Calculated properties

We ran PBEsol on SrTiO₃ perovskite with 2 N on O sites and 1 oxygen vacancy per 8 f.u. (minimum-energy configuration among those examined, symmetry P1, at zero applied stress) (remark: not checked against measurements) and found that its lowest non-acoustic phonon frequency at the gamma point (39-atom cell, LO-TO splitting omitted) is 37 cm⁻¹ and its ω_max(Γ) (optical modes, 39-atom cell, no LO-TO splitting) is 999 cm⁻¹.
We ran PBEsol on GdScO₃ in its perovskite form (Cc phase under +3% (001) epitaxial strain) (remark: not checked against measurements) and found that its lowest non-acoustic phonon frequency at the gamma point (20-atom cell, LO-TO splitting omitted) is 75 cm⁻¹ and its ω_max(Γ) (optical modes, 20-atom cell, no LO-TO splitting) is 635 cm⁻¹.
When Sr-site-substituted SrZrO₃ in the perovskite structure (2 Ba per 8 f.u.) (space group P21/m, single quasi-random configuration, relaxed stress-free cell) is calculated with PBEsol (remark: not checked against measurements), the lowest non-acoustic phonon frequency at the gamma point (40-atom cell, LO-TO splitting omitted) is 65 cm⁻¹ and the ω_max(Γ) (optical modes, 40-atom cell, no LO-TO splitting) is 780 cm⁻¹.
When Be-alloyed rock-salt MgO containing 4 Be in place of Mg per 16 formula units ((111)-oriented film epitaxially constrained to the VN lattice, one special quasirandom structure, space group P1) is calculated with PBEsol (remark: not checked against measurements; for one orientation of the dopants), the lowest non-acoustic phonon frequency at the gamma point (32-atom cell, LO-TO splitting omitted) is 143 cm⁻¹ and the ω_max(Γ) (optical modes, 32-atom cell, no LO-TO splitting) is 998 cm⁻¹.
When Ti-site-substituted SrTiO₃ in the perovskite structure (1 Zr per 4 f.u.) (coherently strained (001) film, biaxial ε_∥ = +1%, P1 symmetry) is calculated with PBEsol (remark: not checked against measurements; for one orientation of the dopants), the lowest non-acoustic phonon frequency at the gamma point (20-atom cell, LO-TO splitting omitted) is 52 cm⁻¹ and the ω_max(Γ) (optical modes, 20-atom cell, no LO-TO splitting) is 808 cm⁻¹.
We ran PBEsol on CaZrO₃ in its perovskite form ((001)-oriented film under +2% biaxial strain, space group P21/m) (remark: not checked against measurements) and found that its lowest non-acoustic phonon frequency at the gamma point (20-atom cell, LO-TO splitting omitted) is 58 cm⁻¹ and its ω_max(Γ) (optical modes, 20-atom cell, no LO-TO splitting) is 744 cm⁻¹.
When BaTiO₃ in its perovskite form ((001)-oriented film under -3% biaxial strain, space group P4mm) is calculated with PBEsol (remark: not checked against measurements), the lowest non-acoustic phonon frequency at the gamma point (20-atom cell, LO-TO splitting omitted) is 100 cm⁻¹ and the ω_max(Γ) (optical modes, 20-atom cell, no LO-TO splitting) is 799 cm⁻¹.
When rutile TiO2 ((100) film strained 25% of the way to the lattice of SnO2, space group Pnn2) is calculated with PBEsol (remark: not checked against measurements), the lowest non-acoustic phonon frequency at the gamma point (24-atom cell, LO-TO splitting omitted) is 54 cm⁻¹ and the ω_max(Γ) (optical modes, 24-atom cell, no LO-TO splitting) is 798 cm⁻¹.